r2SCAN+rVV10 gives Nb2CS2 in R-3m a bandwidth of hyperbolic dispersion of 0.00 eV, a chroma C* of 6, a CIELAB lightness of 70, a CIELAB a* of 2, a CIE 1976 colour parameter b* of 6 and a minimum plasma energy over polarizations of 1.97 eV.
r2SCAN predicts that Ba2AgF7 in C2/m has a computed VBM–CBM gap of 1.23 eV.
PBEsol predicts that Ca2YAg3Pb3 in P-6m2 has a magnetic moment of 0.00 μB/atom.
PBEsol, for the best-conducting or the mean polarisation gives YCBr in C2/m (wavelength: 633, thickness: 10) a first plasmon energy Ep (best-conducting or mean polarisation) of 2.33 eV.
r2SCAN+rVV10 predicts that KNa4In2 in Pmmn has a magnetic moment of 0.00 μB/atom.
r2SCAN gives wurtzite-derived Zn3MoN4 a calculated density of 5.95 g/cc and a formation energy ΔEcp relative to the most competing phases of -129 meV/atom.
derived from perturbation theory for the dielectric response (r2SCAN) predicts that ScNiAs in F-43m has a largest principal refractive index of 3.99 and an average Born effective charge of Ni of -2.48 e.
anisotropic Eliashberg theory in r2SCAN predicts that LaPtPb in P-62m has an anisotropic Migdal–Eliashberg critical temperature Tc calculated with r²SCAN of 0.0 K.
r2SCAN+rVV10 gives Tl3AsS3 in R3m a ΔEf of -0.39 eV per atom.
r2SCAN gives Sn2SbTe2 in I4/mmm a bandwidth of hyperbolic dispersion of 0.00 eV, a chroma C* of 2, a CIELAB lightness of 89, a CIELAB a* of 2, a CIE 1976 colour parameter b* of 0.00 and a minimum plasma energy over polarizations of 1.43 eV.
r2SCAN+rVV10 predicts that Ba2LaN2Cl in Pc has a lowest zone-centre optical mode frequency of 48 cm^-1, a highest zone-centre phonon wavenumber with the longitudinal-optical (LO) correction of 478 cm^-1 and a mean wavenumber of the polar vibrational modes of 90 cm^-1.
r2SCAN gives MgGa2 in I4/mmm a computed VBM–CBM gap of 0.00 eV.
r2SCAN gives BaHgTiSe4 in I-4 a volume of 30.9 A^3/atom.
r2SCAN+rVV10 gives Li2TeO3 in Cmc21 a hydrostatic piezoelectric charge coefficient of 23.4 pC/N, a lowest principal piezoelectric d coefficient (E ∥ polar axis) of -30.0 pC/N, a maximum shear-mode piezoelectric charge coefficient of 74.3 pC/N and a largest squared coupling factor of the thickness-shear mode of 40.6 %.
In the lab, HfF4 (C2/c) shows a size of the birefringence of 0.04 (at 589 nm). r2SCAN, of the electrons alone, at long wavelengths gives hafnium tetrafluoride in C2/c a refractive index of 1.614 and a birefringence magnitude of 0.051.
r2SCAN predicts that YPd2Cd in Fm-3m has a calculated density of 9.01 g/cc, a formation energy ΔEcp relative to the most competing phases of 3 meV/atom, a cohesive energy of 4.10 eV per atom and a DOS at EF of 0.47 per eV per atom.